First-principles data

Calculations on ordered Mg0.5Zn0.5V2O5 in Amm2, orthorhombic with r2SCAN+U yield an average phonon frequency of the Mg atoms of 307 cm⁻¹, an average phonon frequency of the Zn atoms of 165 cm⁻¹, an average phonon frequency of the V atoms of 369 cm⁻¹ and an average phonon frequency of the O atoms of 444 cm⁻¹.

Calculations on BaHfSi3O9 in P-6c2 with DFT-r2SCAN yield a per-axis rms displacement of Ba atoms from equilibrium at 298 K of 0.110 Å, a per-axis rms displacement of Hf atoms from equilibrium at 298 K of 0.067 Å, a per-axis rms displacement of Si atoms from equilibrium at 298 K of 0.067 Å and a per-axis rms displacement of O atoms from equilibrium at 298 K of 0.094 Å.

With DFT-r2SCAN, we obtain for GaNbO4 in Pnc2 a calculated Eg of 3.6 eV.

With DFT-r2SCAN, we obtain for HfGeO4 in I41/a, tetragonal an αa (300 K) of 3.4 ppm/°C, a linear thermal expansion coefficient αb at 300 K of 3.4 ppm/°C and a c-axis CTE at 300 K of 7.2 ppm/°C.

With DFT-r2SCAN, we obtain for RhLiF6 in R-3, rhombohedral (remark: without LO-TO splitting) a maximum zone-center phonon frequency (no LO-TO splitting) of 643 cm⁻¹.

Calculations on CsMn2P2 in I4/mmm with DFT-r2SCAN yield a relative change in cell parameter a (%) for a relative volume change of 1% of 0.26 and a Δc/c0 in percent at a ΔV/V0 of 1% of 0.48.

Calculations on Cu2NiGeO4 in P2/m (at 300 K) with r2SCAN+U yield an intragrain lattice thermal conductivity along a for a grain size of 100 nm of 9.5 W m⁻¹ K⁻¹, a lattice contribution to the thermal conductivity along b within one grain of size 100 nm of 10 W m⁻¹ K⁻¹ and a κL ∥ c (within one 100 nm grain) of 16 W m⁻¹ K⁻¹.

With DFT-r2SCAN, we obtain for V4SiSe4S4 in F-43m, cubic a per-axis rms displacement of V atoms from equilibrium at 0 K of 0.044 Å, a per-axis rms displacement of Si atoms from equilibrium at 0 K of 0.046 Å, a per-axis rms displacement of Se atoms from equilibrium at 0 K of 0.040 Å and a per-axis rms displacement of S atoms from equilibrium at 0 K of 0.050 Å.

With r2SCAN+U and HSE06, we obtain for CoSrLiF6 in P21/c, monoclinic a largest ωLO among the polar modes of 612 cm⁻¹.

With DFT-r2SCAN, we obtain for PdAs2O6 in P-31m, trigonal a per-axis rms displacement of Pd atoms from equilibrium at 298 K of 0.063 Å, a per-axis rms displacement of As atoms from equilibrium at 298 K of 0.055 Å and a per-axis rms displacement of O atoms from equilibrium at 298 K of 0.069 Å.

Calculations on holes in the valence band of PtSrO3 in Cmcm, orthorhombic with HSE06+SOC yield a (S²σ/τ)_max at T = 300 K of 28 ×10¹⁰ W/(m K² s), a (S²σ/τ)_max at T = 600 K of 41 ×10¹⁰ W/(m K² s) and a (S²σ/τ)_max at T = 900 K of 45 ×10¹⁰ W/(m K² s).

With DFT-r2SCAN, we obtain for LiGdP4O12 in C2/c (at 600 K) a phonon frequency below which 50% of the heat is carried for a grain size of 100 nm of 62 cm⁻¹ and a phonon frequency below which 90% of the heat is carried for a grain size of 100 nm of 574 cm⁻¹.

Calculations on TlCsO2 in R-3m, rhombohedral with DFT-r2SCAN yield an electronic contribution to the dielectric constant of 5.12, an ionic dielectric constant of 11.3, an optical index n of 2.26, a double refraction of 0.268, an electronic zero-frequency reflectivity R(0) of 0.150 and an electronic polarizability αe of 10.1 Å³ per formula unit.

With DFT-r2SCAN, we obtain for CrTiVSe4 in Cm (at 600 K) a cubic force at classical thermal amplitudes (% of harmonic) of 25, a percent 4-phonon contribution to τ⁻¹ of heat-carrying phonons of 7 and a percent of lattice heat conduction due to interband phonon tunneling of 6.

With DFT-r2SCAN, we obtain for ordered Ba0.5Sr1.5Sn in Pmc21, orthorhombic an average phonon frequency of the Ba atoms of 67 cm⁻¹, an average phonon frequency of the Sr atoms of 93 cm⁻¹ and an average phonon frequency of the Sn atoms of 85 cm⁻¹.

When Si2ON2 (Cmc21) is measured, the static permittivity is 6.1 (ceramic, sintered with lithium oxide additive). With DFT-r2SCAN, we obtain for Si2ON2 in Cmc21, orthorhombic a total (electronic + ionic) dielectric constant of 6.

Calculations on CdO in F-43m with DFT-r2SCAN yield a F_vib(50 K) of 47 meV/atom, a F_vib(100 K) of 43 meV/atom, a F_vib(200 K) of 26 meV/atom, a F_vib(298 K) of 0.0 meV/atom, a F_vib(600 K) of -119 meV/atom and a F_vib(1000 K) of -333 meV/atom.

With HSE06+SOC, we obtain for CB electrons in luzonite-type In0.25Ga0.75P in P-43m, cubic a (PF/τ)_max (300 K, abs(S) ≥ 100 μV/K) of 18 ×10¹⁰ W/(m K² s) and a (PF/τ)_max (600 K, abs(S) ≥ 100 μV/K) of 68 ×10¹⁰ W/(m K² s).

With r2SCAN+rVV10, we obtain for BiSb3Se6 in P21/m (remark: without LO-TO splitting) a maximum zone-center phonon frequency (no LO-TO splitting) of 213 cm⁻¹.

Calculations on holes in the valence band of Cu3AsS4 in P-43m, cubic with r2SCAN+SOC (remark: The undoped crystal's own electrons and holes change the coefficient by 10 μV/K or more up to 10²¹ per cm³ at 300 K, up to 10²¹ at 600 K and up to 10²¹ at 900 K, and the second set's often at heavier doping and lower temperature too. Those values hang on the overlap, and on giving electrons and holes the same relaxation time. r2SCAN can close a real gap. HSE06 gives these bands no gap) yield a (S²σ/τ)_max at T = 300 K of 5.1 ×10¹⁰ W/(m K² s), a (S²σ/τ)_max at T = 600 K of 17 ×10¹⁰ W/(m K² s) and a (S²σ/τ)_max at T = 900 K of 26 ×10¹⁰ W/(m K² s).

Calculations on BiInBa2O in P21/m, monoclinic with r2SCAN+rVV10 yield an upper limit of the phonon spectrum of 426 cm⁻¹, a highest Γ-point LO phonon wavenumber of 426 cm⁻¹, a centroid of the phonon DOS of 128 cm⁻¹, a Debye temperature from the mean phonon frequency of 246 K, a largest phonon band gap of 77 cm⁻¹ and an energy of zero-point lattice vibrations of 23.9 meV/atom.

With r2SCAN+rVV10, we obtain for Y4Te2SeS4 in C2/m (at 600 K) a frequency at 50% cumulative lattice thermal conductivity of 47 cm⁻¹ and a frequency at 90% cumulative lattice thermal conductivity of 244 cm⁻¹.

With HSE06+SOC, we obtain for holes in the valence band of SnInSe3 in P-1, triclinic a 300 K Seebeck coefficient when doped to 1e+18 carriers per cubic centimeter of 3 μV K⁻¹, a 300 K Seebeck coefficient when doped to 1e+19 carriers per cubic centimeter of 3 μV K⁻¹, a 300 K Seebeck coefficient when doped to 1e+20 carriers per cubic centimeter of 2 μV K⁻¹ and a 300 K Seebeck coefficient when doped to 1e+21 carriers per cubic centimeter of 4 μV K⁻¹.

Calculations on WCoSmNaO6 in P21, monoclinic (temp. 300 K) with r2SCAN+U yield a median phonon MFP for thermal transport of 42 nm, a median group velocity vg of the heat carriers of 2.7 km s⁻¹ and a thermal-conductivity-weighted median phonon lifetime of 14 ps.